Calculated properties

InGaZnO₄:Zr (R3m, 25% substitution on the Zn site, [Zr] = 3.1×10²¹ cm⁻³), crystalline, separate Ga and Zn layers, periodic dopants (q = 0), undoped r2SCAN cell, w/o SOC by TASK on r2SCAN geometries (remark: not checked against measurements) -> Fermi velocity relative to that of the undoped band, corrected for supercell zone folding 0.94, spectral weight retained by the unfolded band at EF 81 %, contribution of zirconium orbitals to the band on the Fermi surface (FS) 7.6 %, host band weight on the substitution site before doping (at the Fermi surface) 1.9 %
bare TiN(100) surface, reaction Et2S → C2H5S* + C2H5* (Et2S = diethyl sulfide), supercell area of 1.16 nm² by optB88-vdW//r2SCAN+rVV10 (remark: r2SCAN+rVV10 missed its lab check on barriers) -> ΔE‡ (from the adsorbed state) 1.10 eV, apparent activation energy relative to the separated reactants 0.04 eV